With HSE06+SOC, we obtain for negative charge carriers (e⁻) in Mg3AsN (space group P4/mbm) a Seebeck coefficient at 300 K and a carrier concentration of 1e+18 cm⁻³ of -462 uV/K, a Seebeck coefficient at 300 K and a carrier concentration of 1e+19 cm⁻³ of -272 uV/K, a Seebeck coefficient at 300 K and a carrier concentration of 1e+20 cm⁻³ of -118 uV/K and a Seebeck coefficient at 300 K and a carrier concentration of 1e+21 cm⁻³ of -34 uV/K. Calculations on positive charge carriers (holes) in InMoO4F (space group C2/m) with HSE06+SOC (remark: The holes are so heavy that they may hop rather than move in bands, which the calculation assumes) yield a Seebeck coefficient at 300 K and a carrier concentration of 1e+18 cm⁻³ of 752 uV/K, a Seebeck coefficient at 300 K and a carrier concentration of 1e+19 cm⁻³ of 554 uV/K, a Seebeck coefficient at 300 K and a carrier concentration of 1e+20 cm⁻³ of 356 uV/K and a Seebeck coefficient at 300 K and a carrier concentration of 1e+21 cm⁻³ of 168 uV/K. Calculations on negative charge carriers (e⁻) in 4H-ZnS (space group P6_3mc) with r2SCAN+SOC yield a Seebeck coefficient at 300 K and a carrier concentration of 1e+20 cm⁻³ of -30 uV/K. With HSE06+SOC, we obtain for positive charge carriers (holes) in PbSn3Te4 (space group Cmmm) a Seebeck coefficient at 300 K and a carrier concentration of 1e+18 cm⁻³ of 97 uV/K, a Seebeck coefficient at 300 K and a carrier concentration of 1e+19 cm⁻³ of 84 uV/K, a Seebeck coefficient at 300 K and a carrier concentration of 1e+20 cm⁻³ of 81 uV/K and a Seebeck coefficient at 300 K and a carrier concentration of 1e+21 cm⁻³ of 36 uV/K.